According to HSE06 on r2SCAN geometries, an O atom (bonded to 2 In and 2 Ga at 1.88 to 2.31 Å) in amorphous In-Ga mixed oxide with a molar In-to-Ga ratio of 1:5 (melt-quench model no. 7, without defects) (remark: such values missed their lab check; a learned potential made the glass) has a ¹⁷O C_Q of -2.14 MHz.
According to r2SCAN+rVV10, the band of the rock of NH2 bonded to Mo and N (mixed with the twist of NH2 bonded to Mo and N; bend of NH bonded to two Mo and N; one mode per cell) at the reacting site after the step N2H4 → NHNH2* + H* (N2H4 dissociates at a bond to H) on bare Mo(110) (1.1 nm² cell) (remark: such values missed their lab check in r2SCAN+rVV10; the product may have lower forms) has a harmonic vibrational wavenumber ν̃ of 573 cm^-1 and a harmonic vibrational frequency upon H-to-D isotopic substitution of 424 cm^-1.
According to LAK + Landauer transport, the Σ11 (7 7 10)/(1 1 14)[1-10] asymmetric tilt grain boundary in bcc W (remark: the same calculation in r2SCAN missed its lab check) has a RA product of 2.09 fΩ m², a mean electron reflectivity seen from the (7 7 10) grain of 60.0 %, a mean electron reflectivity seen from the (1 1 14) grain of 62.4 % and a G/A (Landauer) of 0.2932 ×10¹⁵ S/m².
According to rev-vdW-DF2, a bilayer of GaSe-type In2SSe (S-In-In-Se from the bottom) in AbbA AccA stacking (sites lettered from the bottom, anions in capitals) (remark: not checked against measurements) has an electrostatic potential offset between vacuum plateaus (top minus bottom) of 468.5 mV.
According to all-electron r2SCAN ΔSCF on r2SCAN+rVV10 geometries, an S atom (bonded to 6 F) of gaseous sulfur hexafluoride (SF6) (in the isolated-molecule limit) has a S 2p3/2 core-level shift with respect to S bound to 2 H atoms in gaseous H2S of 9.29 eV.
At the r2SCAN-D4/SMD//B3LYP-D4 level, Al–N bond cleavage in Al(NH2)2(NH3)-NHAl(NH2)2(NH3) (a cluster model of AlN) by OH⁻ in aqueous solution (3 additional explicit water molecules, 1 M etchant, hydrolysis) (remark: this method missed its lab check; a structure keeps a stray imaginary mode; the metal has fewer neighbors than in many solids, so may react far more easily than its film; the metal may hold too few waters; ωB97M-V's barriers on metals are below measured ones; forms with a further bridge, which can be much lower, were left out) shows a largest free energy barrier at 25 °C measured from the reactants or any preceding minimum of 33.3 kJ mol⁻¹ and a log10(k_Eyring/s⁻¹) per bond at 25 °C with 1 mol/L etchant of 7.0.
At the r2SCAN on HSE06 geometries level, vanadium incorporated on the Ti sublattice in anatase titania (I41/amd) (charge -1, spin 1, about C2v symmetry, nucleus: O with 1 V at 1.93 Å and 2 Ti at 1.94 to 1.95 Å, 1.93 Å from the atom with the most spin) (remark: in a test radical the isotropic part was over 25% off the all-electron value) shows an a_iso(¹⁷O) of 2.21 MHz and a ¹⁷O dipolar hyperfine coupling T (A∥ = a_iso + 2T) of -2.11 MHz.
At the rev-vdW-DF2 level, Al(CH3)2Cl* dissociation to Al(CH3)Cl* and CH3* on Al-precovered, Al-terminated Al3Ti(110) (17.1 added atoms/nm²) (in-plane cell area 1.4 nm²) (remark: this method missed its lab check on clean surfaces' barriers; the barrier may be too high, as the path starts above the reactants' lowest state) shows an E_a from the adsorbed reactant of 0.33 eV and an E_TS − E(gas-phase reactant) of -0.59 eV.
According to r2SCAN+rVV10, the reaction Y-O + H2 → Y-H + H-O of one molecule with one Y-O bond in non-crystalline Y2O3 (minimum from a search over such bonds) (remark: barely checked against measurements; a learned potential made the glass; probably about 0.2 eV too low, to judge by coupled cluster on molecules; the search is unsure in glasses with a metal; the molecule may have easier ways to react) has a transition-state energy relative to the gas-phase molecule and pristine glass of 0.25 eV.
At the DD-PBE0 on HSE06 geometries level, the In_Sn–In_Sn center in rutile stannic oxide (P42/mnm) (charge +1, spin 3/2, about C1 symmetry, nucleus: Sn with 6 O at 2.01 to 2.16 Å, 5.17 Å from the atom with the most spin) (remark: a lower, rearranged state exists; a state with opposed spins is lower; the ground state is unsure) shows a spin density integrated over the atom's Voronoi cell of -0.006 electrons.
At the r2SCAN-D4//ωB97X-D3(BJ) level, the gas-phase dissociative ionization e⁻ + MnCp(CO)(NH3) → MnCp(NH3)⁺ + CO + 2 e⁻ (remark: not checked against measurements; a ground state's spin is unsure) shows an E_th (thermochemical, 0 K) of 6.46 eV.
At the DFT-r2SCAN level, an O atom (of a hydroxyl; neighbours In at 2.10 Å (which has 5 O), Zn at 2.26 Å (5 O), In at 2.28 Å (5 O); H at 0.990 Å; 0.99 Å from the defect) at an O vacancy holding two H (charge +2; as one H on metal and a hydroxyl; the missing O was bonded to 3 In and 1 Zn; nearest metals In at 2.2 Å, In at 2.4 Å, Zn at 2.5 Å, In at 3.1 Å and In at 3.2 Å) in amorphous In-Ga-Zn oxide (In:Ga:Zn = 1:3:6) (remark: such values missed their lab check; a learned potential made the glass) shows a ¹⁷O C_Q of -5.22 MHz and an EFG tensor asymmetry of 0.39.
According to DD-r2SCAN, Be_Ga in β-gallia (C2/m) (Ga site in a shell of 4 O, mean radius 1.84 Å, charge states 0 and -1 with net moments of 1 μB and 0 μB respectively) has a (-/0) acceptor level above the valence band of 2.04 eV and a (-/0) acceptor level below the conduction band of 3.50 eV.
At the RPBE + harmonic transition-state theory on rescaled r2SCAN geometries and vibrations level, N_i diffusion in molybdenum hemicarbide (Mo2C) (Pbcn) (in its stable configuration N displaces C and occupies its site, along [001], where diffusion is fastest) (remark: not checked against measurements; the lowest interstitial has a host atom off its site, which may take a high barrier to reach; in the undisturbed crystal it would dissolve less, bind to vacancies more strongly and perhaps move faster; one saddle of the network is mostly a move of host atoms, with an assumed prefactor; most of the impurity would be trapped at vacancies, so a measured diffusivity would be lower; reaching this path from the most stable site may cost more) shows a log₁₀[D(100 °C)/(m² s⁻¹)] of -26.3, a log₁₀[D(400 °C)/(m² s⁻¹)] of -17.5, a log₁₀[D(800 °C)/(m² s⁻¹)] of -13.4, an apparent activation energy of the diffusion coefficient at 400 °C of 1.47 eV and a common logarithm of the diffusion frequency factor D₀ in m²/s at 400 °C of -6.5.
According to rev-vdW-DF2, solid Yb(C12H26N5)(C5H5)2 (C12H26N5 has SMILES CC(C)N=C(N=C(N(C)C)N(C)C)[N-]C(C)C) (molecular crystal, space group P-1, 2 formula units per primitive cell) (remark: this method missed its lab check on differences between like compounds; this functional's sublimation energies depend on the pseudopotentials) has a static sublimation energy without vibrational contributions of 149.0 kJ mol⁻¹, an enthalpy of sublimation at 298 K, estimated as the static sublimation energy minus 2RT of 144.0 kJ mol⁻¹, a negative of the intermolecular lattice energy of 163.3 kJ mol⁻¹ and a negative of the monomer deformation energy in the crystal (−E_def) of -14.3 kJ mol⁻¹.
According to optB86b-vdW on r2SCAN geometries, Nb_Ti in dititanium nitride (Ti2N) (P42/mnm) (chemical-potential range limited by precipitation of the pure elements or by vacancies forming spontaneously, without other compounds as competing phases) (remark: not checked against measurements) has a solution energy of Nb under Ti-rich conditions, relative to bulk Nb of 0.68 eV and a solution energy of Nb under N-rich conditions, relative to bulk Nb of -1.49 eV.